orthorhombic titanium(IV) sulfide (#29) / rMS-RPBEl / theoretical Eg^dir: 0.670 eV
orthorhombic InSbS3 (#36), +2.4% [010] uniaxial strain, lateral dimensions fixed / r2SCAN+D3(BJ) / avg. NN distance rNN: 2.584 angstrom / shortest center-to-vertex distance in the S coordination polyhedron: 2.547 angstrom / maximum distance from S to its first-shell neighbors: 3.028 angstrom
tetragonal Nb2MoCo (#123) / GGA-PBEsol / elastic stiffness coefficient c12: 155.0 GPa / elastic stiffness coefficient c13: 117.8 GPa / elastic stiffness coefficient c33: 346.7 GPa / elastic stiffness coefficient c44: 49.83 GPa / largest local spin magnetic moment μ_spin: 0.600 μ_B / Poisson's ratio from the Hill-averaged bulk and shear moduli: 0.350
monoclinic Cs2SrMg2S4 (#12) / GGA-PBEsol / lowest Γ-point phonon frequency excluding acoustic modes (imaginary reported as negative): 39.07 cm^-1
cubic TiNbMo4 (#216) / LDA / V/N: 16.2 Å^3/atom
tetragonal Ni2CuGa (#123), shear strain of +4.5% between the [110] and [001] directions / HSE06 / theoretical band gap: 0.00 eV
Mg2Cd3Se2Te3 (Imm2) / GGA-PBEsol (remark: without LO-TO splitting) / ω_max(Γ): 288 cm^-1
orthorhombic Ti2ZrC3 (#71), using the Ti2VC3 cell parameters / r²SCAN / average DOS within approximately ±0.2 eV of the Fermi level: 0.122 states/eV per atom / direction-averaged Drude plasma frequency: 3.592 eV / direction-averaged resistivity scaling figure of merit (ρ0λ): 26.54 10⁻¹⁶ Ω m²
orthorhombic VMo3 (#71) / LAK / V/N: 15.7 Å^3/atom
Hg3S2Se (R3m) / PET-OMat-S (machine-learned potential) / V/N: 28.2 Å^3/atom
orthorhombic InGa3Sb2As2 (#25) / LDA / average DOS within approximately ±0.4 eV of the Fermi level: 0.050 states/eV per atom / alloy formation enthalpy from the Pmm2 parent compounds InGa3As4 and InGa3Sb4: 25.99 meV per atom
orthorhombic CuAuSn8 (#21) / HSE06 / V/N: 24.6 Å^3/atom
rock-salt InSe (Fm-3m), +0.75% biaxial strain in the (001) plane / GGA-PBEsol (remark: doubtful: the k-mesh, or the interpolation on it, may be too coarse; without LO-TO splitting) / ω_max(Γ): 109 cm^-1; vs experiment: unstrained InSe (γ (3R), R3m): highest zone-centre phonon = 225 cm⁻¹ (single crystal, A1 nonpolar mode, Raman scattering)
NaAuCdS2 (P3m1) / PET-OMat-S (machine-learned potential) (remark: doubtful: the cell is unstable against strain in DFT) / bulk modulus B0: 44 GPa
trigonal GaAl2P2As (#156), +1.5% isotropic strain within the (0001) plane / CHGNet 0.3.0 (machine-learned potential) / V/N: 21.9 Å^3/atom
hexagonal Nb4ZnGaC2 (#187) / GGA-PBEsol / formation energy: -0.52 eV atom⁻¹
CdHgZn4Se6 (P3m1) / PET-OMat-S+D3(BJ) (machine-learned potential) / lowest Γ-point phonon frequency excluding acoustic modes (imaginary reported as negative): 18.55 cm^-1
tetragonal MgZrZn (#129), +1.2% isotropic strain within the (001) plane / r²SCAN / εzz (z normal to the (001) plane): -1.332 %
MnFe2In (Fm-3m) / GGA-PBEsol (remark: without LO-TO splitting) / ω_max(Γ): 265 cm^-1
orthorhombic MnCoIrSn (#47) / r²SCAN (remark: doubtful: it relaxed to a cell whose proportions differ from the given one's by over 8%) / formation energy: -0.18 eV atom⁻¹
rhombohedral SrPd4O8 (#166) / r²SCAN / V/N: 15.1 Å^3/atom
FeCo2In4 (I4/mmm) / HSE06 (remark: doubtful: the cell isn't fully relaxed) / average DOS within approximately ±0.4 eV of the Fermi level: 0.330 states/eV per atom / DOS spin polarization near EF: -18.79 % / largest local spin magnetic moment μ_spin: 2.970 μ_B
orthorhombic Rb2VCl3F (#71), +1.6% [001] uniaxial strain / GGA-PBEsol (remark: not the ground state) / lowest Γ-point phonon frequency excluding acoustic modes (imaginary reported as negative): 46.16 cm^-1
orthorhombic MgZr2Ta (#65) / optB88-vdW / average DOS within approximately ±0.2 eV of the Fermi level: 0.956 states/eV per atom / avg. Fermi velocity vF: 2.895 10⁵ m/s